Simulation summary

Crystal & Space group & System & Theory & Remark & Fermi contact term for ⁶⁹Ga [MHz] & ⁶⁹Ga anisotropic hyperfine parameter b (A∥ = a + 2b) [MHz] \\
\hline
wurtzite GaN & P63mc & Ca on Ga's site next to Zn on Ga's site, charge -1, spin 1/2, about Cs symmetry, nucleus: Ga with 4 N at 1.91 to 1.96 Å, 3.42 Å from the atom with the most spin, mean of 2 alike & r2SCAN on HSE06 geometries & the isotropic part lacks core polarization; in a test radical the isotropic part was over 25% off the all-electron value & -10.6 & 0.39 \\
β-gallium sesquioxide & - & defect pair of Ge substituting for Ga and Mg substituting for Ga, charge +1, spin 1/2, on the Ga site with 4 O at a mean 1.84 Å and the Ga site with 6 O at a mean 2.00 Å, about C1 symmetry, nucleus: Ga with 4 O at 1.82 to 1.91 Å, 3.27 Å from the atom with the most spin & HSE & the isotropic part lacks core polarization & -39.6 & 0.58 \\